| Compound | Symmetry | System | Method | Result |
|---|---|---|---|---|
| ordered Sb2Se1.5Te1.5 | - | atomically thin sheet | HSE06@PBE | theoretical bandgap 0.58 eV |
| SnSiC2 | P3m1 | - | BLYP | theoretical minimum vertical band gap 1.944 eV |
| ordered Mg0.5Zn0.5Se | P3m1, #156 | P3m1 ordered phase, 12% dissimilar pairs | PET-MAD-S 1.6+D3(BJ) (machine-learned potential) | energy difference ΔE with respect to the P3m1 arrangement having 38% dissimilar-atom pairs -4.582 meV per atom |
| Pd5CuSn6 | P-3m1, #164 | keeping the Au5CuSn6 lattice | LDA | electronic density of states near the Fermi level (within about 0.4 eV) 0.481 states/eV per atom |
| CdHgSSe | P3m1 | +0.75% uniaxial strain along [11-20] | LDA | volume 25.7 A^3/atom |
| ordered Sn0.5Si0.5O2 | Cmmm, #65 | under biaxial strain of -1.5% in the (001) plane | HSE06@PBE | theoretical bandgap 3.92 eV |
| ordered NbTi3Si3.5Ge0.5 | Pmmm, #47 | - | LDA | electronic density of states near the Fermi level (within about 0.4 eV) 0.619 states/eV per atom |
| BiInBr6 | - | atomically thin sheet, strained +2.4% along both in-plane axes | LDA | strain-induced change in total energy 3.669 meV per atom; average in-plane stress (tensile positive) 0.450 N/m |